First-principles data

aqueous reaction HF + C6H8O3Si (SMILES O[Si](O)(O)c1ccccc1) → SiF(OH)3 + C6H6 (SMILES c1ccccc1), undissociated molecules at 1 mol/L in pure water, no explicit solvent by ωB97M-V/SMD//B3LYP-D4 (remark: checked against only a few measurements; the continuum hydrates HF too weakly) -> reaction free energy at 25 °C -144.7 kJ mol⁻¹, electronic reaction energy -137.4 kJ mol⁻¹